{"formula": "monoclinic ZrO2", "case": "Al replacing Zr next to Si replacing Zr, charge -1, atom: O with 1 Si at 1.66 Å, 1 Al at 1.98 Å and 1 Zr at 2.19 Å, 1.7 Å from the defect", "xc": "r²SCAN", "Bader charge of O (ground state) [e]": -1.56, "change in the Bader charge of O (from the perfect crystal) [e]": -0.26}
{"formula": "hydroxylated monoclinic HfO2(-111) surface (2.3 terminal OH/nm², 2.3 bridging OH/nm²)", "case": "surface O atom (bonded to 2 Hf, and to Zn of the adsorbate; 0.6 Å below the adsorbate-free surface's top heavy atom) beside the adsorbed product of the step O-H* + O-ZnEt* → (O)2Zn* + C2H6 (earlier: ZnEt2 binds at O-H and loses Et as C2H6), at a coverage of 0.76/nm²", "xc": "r2SCAN on r2SCAN+rVV10 geometries", "remark": "the product may have lower forms", "Bader charge of O (ground state) [e]": -1.25, "Bader charge of O (with the core hole, counting its charge) [e]": -0.76}
{"formula": "hexagonal La2O3", "case": "Zr replacing La next to a vacancy on the La sublattice, defect charge of -2", "xc": "r²SCAN", "Bader charge of O (one atom 1.4 Å from the defect's centre) [e]": -1.32, "Bader charge of O (one atom 1.9 Å from the defect's centre) [e]": -1.39, "Bader charge of O (one atom 3.0 Å from the defect's centre) [e]": -1.37, "Bader charge of O (mean over 2 atoms 3.1 Å from the defect's centre) [e]": -1.35, "Bader charge of La (one atom 3.2 Å from the defect's centre) [e]": 2.08, "Bader charge of O (one atom 3.6 Å from the defect's centre) [e]": -1.42}
{"formula": "α-cristobalite SiO2(101) with 4.9 Q³ silanols/nm²", "case": "surface O atom (bonded to Si, and to Si of the adsorbate; 0.3 Å below the adsorbate-free surface's top heavy atom) beside the adsorbed product of the step O-SiH2Me* + O3 → O-SiHMe(OOOH)* (earlier: SiH3Me binds at O-H and loses H as H2), at a coverage of 0.61/nm²", "xc": "r2SCAN on r2SCAN+rVV10 geometries", "remark": "the product may have lower forms", "Bader charge of O (ground state) [e]": -1.64, "Bader charge of O (with the core hole, counting its charge) [e]": -0.92}
{"formula": "amorphous Al2O3 with a surface OH density of 7.2 nm⁻²", "case": "O atom (in a molecule with no bond to the surface; bonded to C; one of 3 alike) of intact adsorbed tricarbonyl(2,3-dimethylbutadiene)ruthenium, at a coverage of 0.90/nm²", "xc": "r2SCAN on r2SCAN+rVV10 geometries", "remark": "one small patch, and a learned potential made the glass; the surface is metastable, as it has a lower form", "Bader charge of O (ground state) [e]": -1.15, "Bader charge of O (with the core hole, counting its charge) [e]": -0.68, "adsorbate's gain of Bader electrons with the core hole (which overstates the charge transfer)": 0.06, "range of the initial-state O 1s shifts over the like atoms (highest less lowest) [eV]": 0.13}
{"formula": "hydroxylated wurtzite ZnO(0001) with a bridging OH density of 5.6 × 10¹⁴ cm⁻²", "case": "surface O atom (bonded to H and Zn, and to Sn of the adsorbate; 0.7 Å above the adsorbate-free surface's top heavy atom) beside the adsorbed product of the step O-Sn(OMe)3* + H2O → O-Sn(OH)(OMe)2* + MeOH (earlier: Sn(OMe)4 monomer binds at O-H and loses OMe as MeOH), at a coverage of 0.92/nm²", "xc": "r2SCAN on r2SCAN+rVV10 geometries", "remark": "the slab has an unscreened polarization field; the product may have lower forms", "Bader charge of O (ground state) [e]": -1.27, "Bader charge of O (with the core hole, counting its charge) [e]": -0.82}
{"formula": "rutile TiO2", "sg": "P42/mnm, tetragonal", "case": "Pt replacing Ti, defect charge of 0", "xc": "r²SCAN", "Bader charge of O (mean over 6 atoms 2.0 Å from the defect's centre) [e]": -1.04, "Bader charge of Ti (mean over 2 atoms 3.0 Å from the defect's centre) [e]": 2.34, "Bader charge of O (mean over 4 atoms 3.5 Å from the defect's centre) [e]": -1.17, "Bader charge of O (mean over 3 atoms 3.6 Å from the defect's centre) [e]": -1.17, "Bader charge of Ti (mean over 2 atoms 3.6 Å from the defect's centre) [e]": 2.33}
{"formula": "β-Ga2O3", "sg": "C2/m", "case": "Al on Ga's site next to interstitial Li, charge +1, on the Ga site with 6 O at 1.94 to 2.07 Å, atom: O with 1 Li at 1.76 Å, 2 Ga at 1.90 to 2.00 Å and 1 Al at 1.92 Å, 1.8 Å from the defect", "xc": "r²SCAN", "Bader charge of O (ground state) [e]": -1.43, "change in the Bader charge of O (from the perfect crystal) [e]": -0.13}
{"formula": "hafnon (HfSiO4)", "case": "P replacing Si next to a Si-on-Hf antisite, defect charge of +1", "xc": "r²SCAN", "Bader charge of O (mean over 2 atoms 1.6 Å from the defect's centre) [e]": -1.48, "Bader charge of Si (one atom 1.8 Å from the defect's centre) [e]": 3.19, "Bader charge of O (one atom 1.9 Å from the defect's centre) [e]": -1.57, "Bader charge of O (one atom 2.3 Å from the defect's centre) [e]": -1.48, "Bader charge of O (mean over 2 atoms 2.4 Å from the defect's centre) [e]": -1.58, "Bader charge of O (one atom 3.0 Å from the defect's centre) [e]": -1.47}
{"formula": "clean (100) facet of the cubic polymorph of TaN (distorted structure)", "case": "O atom (bonded to C, and to Ta of the surface; O-C 1.28 Å, O-surface Ta 2.11 Å; one of 2 alike) of intact adsorbed W(CO)6, at a coverage of 0.65/nm²", "xc": "r2SCAN on r2SCAN+rVV10 geometries", "remark": "the thin slab distorts; the surface is metastable, as it has a lower form; a lower magnetic state wasn't used", "Bader charge of O (ground state) [e]": -1.19, "Bader charge of O (with the core hole, counting its charge) [e]": -0.76, "adsorbate's gain of Bader electrons with the core hole (which overstates the charge transfer)": 0.86}
{"formula": "pristine bixbyite-type In2O3(111)", "case": "surface O atom (bonded to 3 In, and to B of the adsorbate; 0.2 Å above the adsorbate-free surface's top heavy atom) beside reacted BCl3 (split into BCl2 (on O) and Cl (on In)), at a coverage of 0.56/nm²", "xc": "r2SCAN on r2SCAN+rVV10 geometries", "remark": "other products may be lower", "Bader charge of O (ground state) [e]": -1.49, "Bader charge of O (with the core hole, counting its charge) [e]": -0.91}
{"formula": "rhombohedral LaAlO3", "case": "Hf replacing Al next to a vacancy on the Al sublattice, defect charge of -2", "xc": "r²SCAN", "Bader charge of O (one atom 0.3 Å from the defect's centre) [e]": -1.30, "Bader charge of La (one atom 2.6 Å from the defect's centre) [e]": 2.13, "Bader charge of O (mean over 2 atoms 2.6 Å from the defect's centre) [e]": -1.46, "Bader charge of O (mean over 2 atoms 2.7 Å from the defect's centre) [e]": -1.44, "Bader charge of O (mean over 4 atoms 2.9 Å from the defect's centre) [e]": -1.45, "Bader charge of O (one atom 3.9 Å from the defect's centre) [e]": -1.46}
{"formula": "α-quartz GeO2", "sg": "P3121", "case": "vacancy of O next to a vacancy of O, charge 0", "xc": "r²SCAN", "remark": "the vacancy's electrons may be shared out unevenly", "Bader charge of O (one atom 3.0 Å from the defect's centre) [e]": -1.27, "Bader charge of O (one atom 3.1 Å from the defect's centre) [e]": -1.27, "Bader charge of O (one atom 3.2 Å from the defect's centre) [e]": -1.25, "Bader charge of O (one atom 3.5 Å from the defect's centre) [e]": -1.26, "Bader charge of O (one atom 3.6 Å from the defect's centre) [e]": -1.25, "Bader charge of O (mean over 3 atoms 3.8 Å from the defect's centre) [e]": -1.25}
{"formula": "uncovered (100) face of copper", "case": "O atom (bonded to N, and to Cu of the surface) of intact adsorbed N2O, at a coverage of 0.99/nm²", "xc": "r2SCAN on r2SCAN+rVV10 geometries", "remark": "at best metastable, as a reacted form is lower", "Bader charge of O (ground state) [e]": -0.64, "Bader charge of O (with the core hole, counting its charge) [e]": -0.46, "adsorbate's gain of Bader electrons with the core hole (which overstates the charge transfer)": 0.73}
{"formula": "ceria (CeO2)", "sg": "Fm-3m", "case": "Sc on Ce's site next to a vacancy of O, charge +1, atom: O with 4 Ce at 2.32 to 2.38 Å, 4.5 Å from the defect", "xc": "r²SCAN", "Bader charge of O (ground state) [e]": -1.18, "change in the Bader charge of O (from the perfect crystal) [e]": 0.01}